First-principles data

| Formula | Symmetry | Case | Functional | Remark | Result |
|---|---|---|---|---|---|
| tetragonal MnCoPt3Pd3 | No. 115 | on the lattice of MnCoPt3Ni3 | GGA-PBE | - | mean distance to the nearest neighbour 2.638 Å; mean distance from the Pd site to its 12 nearest neighbours 2.647 Å |
| rhombohedral Ag3Cu3Al2 | No. 166 | - | GGA-PBEsol | doubtful: the k-mesh, or the interpolation on it, may be too coarse | density of states within about 0.2 eV of the Fermi level 0.281 states/eV per atom |